amorphous oxide with a metal composition of In:Ga:Zn = 3:1:2, H atom (neighbours Zn at 1.70 Å (which has 3 O), In at 1.91 Å (5 O), In at 2.18 Å (5 O); nearest O at 2.41 and 2.47 Å) at interstitial H (charge -1; as H on metal; nearest metals Zn at 1.7 Å, In at 1.9 Å, In at 2.2 Å, In at 2.8 Å and In at 3.2 Å) by DFT-r2SCAN (remark: such values missed their lab check, which had only other elements; a learned potential made the glass; usually not the lowest form at this charge) → ²H quadrupolar coupling constant (C_Q) -0.038 MHz, EFG asymmetry parameter η 0.83
ZnTe (F-43m), O on Te's site, neutral, O relaxed off the site, 1e20 defects/cm³, 300 K, relaxation-time approximation by PBEsol (partly with r²SCAN force constants) + T-matrix and Boltzmann transport (remark: the same calculation in r2SCAN missed its lab check) → ν at 50% cumulative κL 0.86 THz, phonon mean free path at 50% cumulative thermal conductivity 130 nm
attack of two HF molecules in water that cleaves the Si–N bond of Si(CH3)3-NHSiH3 (a molecular model of SiCN), explicit solvation by 3 extra waters, 1 molar etchant in preassociated form, associative channel by ωB97M-V/SMD//B3LYP-D4 (remark: this method missed its lab check) → electronic energy of the reactant complex relative to the isolated reactants -50.2 kJ mol⁻¹, ΔE_elec of TS1 (Si–F formation, H transfer) vs. separated reactants -29.4 kJ mol⁻¹, electronic energy change on forming the intermediate adduct from the isolated reactants -50.1 kJ mol⁻¹, second-step (Si–N bond scission) transition-state electronic energy relative to the reactants at infinite separation -49.6 kJ mol⁻¹, electronic energy of the post-reaction complex with respect to the separated reactants -94.8 kJ mol⁻¹
defect complex of an oxygen vacancy and an added hydrogen atom near the a-SiO2/a-InGaZnO4 heterointerface, 6.4 Å from interface 1 on the amorphous InGaZnO4 side by HISS (remark: one site in one model; the defect moves or rebonds away from this site; a lower structure may be missing; the passivant doesn't stay bonded at the defect; includes a wider rearrangement of the stack; an unsure charge correction; its depth differs with its charge; not checked against measurements) → passivation energy with respect to molecular H2 for EF at midgap of amorphous InGaZnO4 (exothermic < 0) -1.79 eV
gaseous Ni(CO)3(CNMe), name: tricarbonyl(methyl isocyanide)nickel by binary-encounter-Bethe (BEB) theory on G0W0 levels//ωB97X-D3(BJ) (remark: not checked against measurements) → total electron ionization cross section at 8 eV 0.0746 Å², total electron ionization cross section at 10 eV 0.622 Å², total electron ionization cross section at 12 eV 1.21 Å², total electron ionization cross section at 15 eV 2.29 Å², total electron ionization cross section at 20 eV 5.70 Å², total electron ionization cross section at 30 eV 11.6 Å²
wurtzite aluminum nitride, (Y(Al)–V(Al)) defect complex, charge 0, spin 3/2, about Cs symmetry, nucleus: Al with 4 N at 1.87 to 1.88 Å, 1.88 Å from the atom with the most spin, mean of 2 alike by DFT-HSE06 (remark: the isotropic part lacks core polarization) → smallest-magnitude principal value of the ²⁷Al hyperfine tensor -8.69 MHz, principal ²⁷Al hyperfine coupling of second-largest magnitude -9.77 MHz, principal ²⁷Al hyperfine coupling of largest magnitude -9.95 MHz
[NiBr2(H2O)4] species in an aqueous medium, geometry: octahedral, multiplicity: 3 by B3LYP-D4/C-PCM with no outer waters → max. harmonic vib. freq. 3806 cm-1
InGaZnO4 (amorphous, surface OH: 6.9 nm⁻²), band of the Ga-O stretch of O bonded to Ga and Si (one mode per cell) at the reacting site after the step O-SiH2(NHtBu)* + H2O → O-SiH2(OH)* + tBuNH2 (earlier: SiH2(NHtBu)2 binds at O-H and loses NHtBu as tBuNH2), cell area 1.2 nm² by DFT-PBEsol (remark: one small patch, and a learned potential made the glass; the product may have lower forms) → average length of the bonds undergoing the stretching vibration 1.803 Å